Computed values

Task: estimate the GGA-PBEsol result for the Sb solute atom at the (111) surface of Cu (Fm-3m) (substitutional Sb on a first-layer Cu site at the terrace center, unreconstructed (557) with {100}-microfaceted (A) steps, terrace width 12.4 Å, Sb spacing 7.6 Å parallel to the step) (remark: converged only to about 0.04 eV).
Answer: change in the work function from the clean surface's -0.06 eV

Task: estimate the GGA-PBEsol result for the Pb solute atom at the (110) surface of Mo (Im-3m) (stepped (5 4 -1) surface without reconstruction, 11.5 Å terraces, steps parallel to [1-11], one first-layer Mo at the bottom of the step replaced by Pb every 8.1 Å along the step) (remark: the guest largely left this site as it relaxed; converged only to about 0.04 eV).
Answer: change in the work function from the clean surface's 0.02 eV